Simulation summary

| compound | space group | case | theory | remark | formation energy [eV per atom] |
|---|---|---|---|---|---|
| NiPt3Se4 | Fmmm | - | r2SCAN | - | -0.33 |
| Pb5SnS5Se | No. 156 | - | r2SCAN | doubtful: it includes the strain energy of another functional's geometry | -0.63 |
| TiCr2RuC2 | No. 194 | - | PET-OMat-S (machine-learned potential) | - | -0.30 |
| Ca2Pd2Sn3Pb | No. 8 | - | LDA | doubtful: it includes the strain energy of another functional's geometry | -0.68 |
| CuAgSi4Sb6 | No. 8 | - | SevenNet-0 (machine-learned potential) | - | 0.16 |
| Sr3In2O5Te | No. 123 | - | SevenNet-l3i5 (machine-learned potential) | - | -2.01 |
| LaPdGa | No. 187 | - | SCAN+rVV10 | - | -0.94 |
| IrCu4Al5 | No. 12 | - | PBEsol | - | -0.35 |
| NiTa2F12 | No. 2 | - | r2SCAN | doubtful: it includes the strain energy of another functional's geometry | -3.25 |
| Ba4SnCl10 | I4/m | - | PET-MAD-S 1.6 (machine-learned potential) | - | -2.60 |
| Cd3Hg3S2Se4 | No. 156 | - | PBEsol | - | -0.37 |
| In6S2Se2Te5 | C2/m | - | TM | doubtful: it includes the strain energy of another functional's geometry | -0.40 |
| Ag5Pd5Sn2 | No. 25 | ordered, space group Pmm2, 58% unlike pairs | r2SCAN | - | -0.20 |
| AgCuIn2Se4 | I-42m | - | LDA | doubtful: it includes the strain energy of another functional's geometry | -0.36 |
| Pb3Te4 | R-3m | - | r2SCAN+rVV10 | - | -0.29 |
| K3AgH4 | Imm2 | - | LDA | doubtful: it includes the strain energy of another functional's geometry | -0.22 |